{"compound": "LaCBr", "space_group": "C2/m", "method": "r2SCAN+rVV10", "formation energy [eV/atom]": -1.32}
{"compound": "CsHg2", "space_group": "Imma", "method": "r2SCAN+rVV10", "formation energy [eV/atom]": -0.28}
{"compound": "CsN3·H2O", "space_group": "Pnma", "method": "r2SCAN meta-GGA", "formation energy [eV/atom]": -0.54}
{"compound": "HgTaS2", "space_group": "Pbcm", "method": "r2SCAN+rVV10", "formation energy [eV/atom]": -0.92}